We ran RPBE on rescaled r2SCAN geometries on Cl trapped at a vacancy of N in TiN in Fm-3m (remark: not checked against measurements; the small cell strains the interstitial, raising its energy) and found that its common logarithm of the vacancy content per matrix atom that puts half of the Cl in Cl–vacancy complexes at 100 °C is -83.7, its common logarithm of the vacancy content per matrix atom that puts half of the Cl in Cl–vacancy complexes at 400 °C is -46.0 and its common logarithm of the vacancy content per matrix atom that puts half of the Cl in Cl–vacancy complexes at 800 °C is -28.5. When one Cl atom captured by the Ni monovacancy in nickel monosilicide in Pnma is calculated with DFT-r2SCAN (remark: not checked against measurements; the small cell strains the interstitial, raising its energy), the common logarithm of the vacancy content per matrix atom that puts half of the Cl in Cl–vacancy complexes at 100 °C is -28.4, the common logarithm of the vacancy content per matrix atom that puts half of the Cl in Cl–vacancy complexes at 400 °C is -15.9 and the common logarithm of the vacancy content per matrix atom that puts half of the Cl in Cl–vacancy complexes at 800 °C is -10.1. We ran DFT-r2SCAN on one Cl atom captured by the Al monovacancy in scandium trialuminide in Pm3̄m (remark: not checked against measurements) and found that its common logarithm of the vacancy content per matrix atom that puts half of the Cl in Cl–vacancy complexes at 100 °C is -47.0, its common logarithm of the vacancy content per matrix atom that puts half of the Cl in Cl–vacancy complexes at 400 °C is -26.4 and its common logarithm of the vacancy content per matrix atom that puts half of the Cl in Cl–vacancy complexes at 800 °C is -16.8. We ran r2SCAN+rVV10 on rescaled r2SCAN geometries on one Cl atom captured by the Co monovacancy in cobalt aluminide in Pm3̄m (remark: not checked against measurements; run without spin, though r2SCAN would give the crystal moments; the small cell strains the interstitial, raising its energy) and found that its common logarithm of the vacancy content per matrix atom that puts half of the Cl in Cl–vacancy complexes at 100 °C is -55.1, its common logarithm of the vacancy content per matrix atom that puts half of the Cl in Cl–vacancy complexes at 400 °C is -31.0 and its common logarithm of the vacancy content per matrix atom that puts half of the Cl in Cl–vacancy complexes at 800 °C is -19.9. We ran PBEsol on rescaled r2SCAN geometries on one Cl atom captured by the Mo monovacancy in intermetallic Mo₃Al in Pm3̄n (remark: not checked against measurements) and found that its common logarithm of the vacancy content per matrix atom that puts half of the Cl in Cl–vacancy complexes at 100 °C is -80.8, its common logarithm of the vacancy content per matrix atom that puts half of the Cl in Cl–vacancy complexes at 400 °C is -45.4 and its common logarithm of the vacancy content per matrix atom that puts half of the Cl in Cl–vacancy complexes at 800 °C is -29.0. We ran r2SCAN+rVV10 on rescaled r2SCAN geometries on Cl trapped at a vacancy of Ru in Ru2Al3 in I4/mmm (remark: not checked against measurements) and found that its common logarithm of the vacancy content per matrix atom that puts half of the Cl in Cl–vacancy complexes at 100 °C is -43.1, its common logarithm of the vacancy content per matrix atom that puts half of the Cl in Cl–vacancy complexes at 400 °C is -24.1 and its common logarithm of the vacancy content per matrix atom that puts half of the Cl in Cl–vacancy complexes at 800 °C is -15.4.